Measurements on unstrained GeTe (rhombohedral, R3m) find a highest zone-centre phonon of 122 cm⁻¹ (A1 mode, Raman). With DFT-r2SCAN, we obtain for α-GeTe (#160) (shear strain of +0.75% between the [0001] and [1-100] directions) (remark: without LO-TO splitting) a highest optical phonon frequency at Γ of 158 cm-1.
With PET-OMat-S (machine-learned potential), we obtain for Ba2MnO2Sb2Zn2 (#139) (remark: without LO-TO splitting) a highest optical phonon frequency at Γ of 351 cm-1.